compound, symmetry, case, theory, remark, result
Mg4Zn3O7, R-3m, -1.2% biaxial strain in the (0001) plane, DFT-PBE, -, calculated smallest direct gap 1.890 eV
tetragonal lanthanum yttrium aluminum oxide (LaYAl2O6), "P4/mmm, tetragonal", -, MACE-MPA-0+D3(BJ) (machine-learned potential), -, formation energy -3.52 eV per atom
cubic hafnium nickel germanide (HfNiGe), "F-43m, cubic", -, MACE-MPA-0 (machine-learned potential), -, formation energy -0.72 eV per atom
trigonal titanium niobium nitride (TiNbN2), "P321, trigonal", -, DFT-PBEsol, -, density of states within about 0.4 eV of the Fermi level 0.406 states/eV per atom
cubic rubidium potassium cadmium fluoride (RbKCd2F6), "Fm-3m, cubic", -, DFT-PBE, -, electron effective mass 0.44 electron masses
Sn2GeSi, P-4m2, -1% biaxial strain in the (001) plane, DFT-PBEsol, -, volume 27.4 Å³ per atom
trigonal intermetallic MnFePtNi, "P3m1, trigonal", -, MACE-MPA-0 (machine-learned potential), -, formation energy 0.00 eV per atom
tetragonal rubidium cesium scandium fluoride (Rb2CsScF6), "I4/m, tetragonal", -2.4% biaxial strain parallel to (110), hybrid DFT (HSE06), -, calculated smallest direct gap 8.403 eV
orthorhombic intermetallic Fe2RhCo, "Cmmm, orthorhombic", -, DFT (r2SCAN), -, magnetic moment 2.26 μB per atom
trigonal In3Al3N2Sb4, "P3m1, trigonal", -, MACE-MPA-0 (machine-learned potential), -, volume 25.6 Å³ per atom
ordered GeS0.5Se0.5, -, "2D form, +1% in-plane uniaxial strain perpendicular to the shortest lattice vector", DFT-PBEsol, doubtful, lattice constant b 4.110 Å
orthorhombic indium gallium aluminum phosphide (InGaAlP3), "Imm2, orthorhombic", +2% biaxial strain parallel to (001), DFT-PBE, -, volume 23.2 Å³ per atom